Computed values

WC gives Ti2GeO6 [C2] (remark: doubtful: it includes the strain energy of another functional's geometry) a ΔH_mix relative to GeO2 (P3121) and TiO2 (P3121) of 3.509 meV atom⁻¹.